Computed values

Crystal	Case	Functional	Remark	Result
regular silicon–oxygen bond near the interface of amorphous SiO₂ deposited on amorphous InGaZnO₄ (model 2)	2.1 Å into the amorphous SiO2 from interface 1, total charge 0, reaction: Si-O + H2O → Si-OH + H-O	HSE06	one path at one site in one model; may include a change elsewhere in the stack; not checked against measurements	Ea,fwd 1.61 eV; reverse energy barrier 1.05 eV; energy of reaction (final minus initial state) 0.56 eV
Si dangling bond with three C back bonds near the interface of SiO₂ on 4H-SiC{0001} polar faces	0.8 Å into the 4H-SiC from interface 1, the Si face, (0001), of 4H-SiC against SiO2, total charge 0, reaction: Si• + H2O → Si-OH + H	HSE06	one path at one site in one model; the released atom ends up bonded, not free; not checked against measurements	Ea,fwd 1.23 eV; reverse energy barrier 2.65 eV; energy of reaction (final minus initial state) -1.42 eV
SiO2 on Si(001) (model 2)	Si dangling bond (backed by three Si, a model of the Pb1 centre) near the interface, 1.1 Å into the Si from interface 2, total charge 0, reaction: Si-H → H in one of that atom's back bonds	HISS	one path at one site in one model; the bonds that change differ from those named; an end point may not be fully relaxed; more than one step, with one saddle converged; the same calculation in HSE06 missed its lab check	Ea,fwd 2.08 eV; reverse energy barrier 0.55 eV
O vacancy near the SiO₂/Si₀.₇₅Ge₀.₂₅(001) interface, with Si₀.₇₅Ge₀.₂₅ strained to Si	0.9 Å into the Si0.75Ge0.25 from interface 1, total charge +1, reaction: Si-H-Si → Si-Si + H on a nearby anion	r²SCAN	one path at one site in one model; not checked against measurements	Ea,fwd 1.80 eV; reverse energy barrier 0.93 eV; energy of reaction (final minus initial state) 0.86 eV